Task: estimate the GGA-PBE result for trigonal Mg4GeSiO8 (space group P3m1, No. 156).
Answer: energy of formation -2.51 eV/atom